Q: What does r2SCAN+rVV10 give for K3NaMg2Si2O8 (space group Pca21)?
A: The formation energy is -2.69 eV/atom.

Q: What does r2SCAN+U give for Ni2Rh3O8 (space group R-3m)?
A: The formation energy is -0.93 eV/atom.

Task: estimate the r2SCAN+rVV10 result for Sr₆Ge₅N₂ (space group Pmmn, No. 59).
Answer: formation energy -0.81 eV/atom

Q: What does r²SCAN give for AgBiS₂ (silver bismuth sulfide) (space group P3₁21, No. 152)?
A: The formation energy is -0.32 eV/atom.
In the lab, AgBiS2 (phase not stated) shows a formation enthalpy of -118.6 kJ/mol (298 K, EMF).

Task: estimate the GGA-PBEsol result for Pd₂KTe₂ (space group I4/mmm, No. 139).
Answer: formation energy -0.50 eV/atom

Q: What does r²SCAN give for GaMg₂Li (space group Fm3̄m, No. 225)?
A: The formation energy is -0.20 eV/atom.

Q: What does r²SCAN give for InRhMg (space group Fdd2, No. 43)?
A: The formation energy is -0.45 eV/atom.

Task: estimate the rev-vdW-DF2 result for Cs2Au3Br (space group P-3m1).
Answer: formation energy -0.75 eV/atom

Q: What does r²SCAN give for CsBaVO4 (space group Pnma)?
A: The formation energy is -2.86 eV/atom.

Task: estimate the r2SCAN+rVV10 result for Bi2HgO4 (space group C2/m).
Answer: formation energy -1.08 eV/atom

Q: What does r²SCAN give for CuKTe₂Se₂ (space group P2₁, No. 4)?
A: The formation energy is -0.45 eV/atom.

Task: estimate the HSE result for Be₃SeS₂ (space group Imm2, No. 44).
Answer: formation energy -1.10 eV/atom

Q: What does HSE give for Sc₂PbTe₄ (space group Pnma, No. 62)?
A: The formation energy is -1.14 eV/atom.

Task: estimate the r²SCAN result for Ag₃NdAs (space group P4/nmm, No. 129).
Answer: formation energy -0.54 eV/atom

Q: What does r2SCAN+rVV10 give for AlIn₃LiAs₃Se₂ (space group Imm2, No. 44)?
A: The formation energy is -0.67 eV/atom.

Q: What does r²SCAN give for BeH₂ (beryllium hydride) (space group Ibam, No. 72)?
A: The formation energy is -0.04 eV/atom.
In the lab, BeH2 (phase not stated) shows a formation enthalpy of -4.55 kcal/mol, or -0.0658 eV/atom (298 K).

Task: estimate the r²SCAN result for WTiSi₄ (space group P4/mmm, No. 123).
Answer: formation energy -0.34 eV/atom

Q: What does r²SCAN give for ScMoN2 (space group P63/mmc)?
A: The formation energy is -1.24 eV/atom.

Q: What does r²SCAN give for Sc₄Ca₃O₈ (space group R3̄m, No. 166)?
A: The formation energy is -3.36 eV/atom.

Task: estimate the r2SCAN+U result for NbNiBiPbO₆ (space group R3, No. 146).
Answer: formation energy -1.90 eV/atom

Q: What does r²SCAN give for BeB₂ (beryllium diboride) (space group R3̄m, No. 166)?
A: The formation energy is 0.07 eV/atom.
Experiment gives BeB2 (phase not stated) a formation enthalpy of -15.5 kcal/mol, or -0.224 eV/atom (298 K).

Task: estimate the r²SCAN result for Mg3(SO4)2(OH)2 (space group P43212).
Answer: formation energy -2.08 eV/atom

Q: What does r²SCAN give for Ga2Al4S9 (space group Cc)?
A: The formation energy is -1.10 eV/atom.

Task: estimate the r2SCAN+U result for Ti₉K₄O₂₀ (space group C2, No. 5).
Answer: formation energy -3.09 eV/atom

Task: estimate the PBE0 result for SnAl₄SrTe₈ (space group C2, No. 5).
Answer: formation energy -0.76 eV/atom

Q: What does r²SCAN give for Sc2Si4O11 (space group P21/c)?
A: The formation energy is -3.25 eV/atom.

Q: What does r²SCAN give for Ruddlesden–Popper Zr₂Ba₃O₇?
A: The formation energy is -3.47 eV/atom.

Task: estimate the r²SCAN result for ZrPdPb (space group F-43m).
Answer: formation energy -0.54 eV/atom

Q: What does r²SCAN give for GaBeNi₂ (space group Fm3̄m, No. 225)?
A: The formation energy is -0.37 eV/atom.

Q: What does r2SCAN+rVV10 give for In₂IrRh (space group Fm3̄m, No. 225)?
A: The formation energy is -0.34 eV/atom.

Task: estimate the r2SCAN+rVV10 result for Ga₂MgGeN₄ (space group Cmc2₁, No. 36).
Answer: formation energy -0.71 eV/atom

Q: What does GGA-PBEsol give for NbC₈ (space group P6/mmm, No. 191)?
A: The formation energy is 0.30 eV/atom.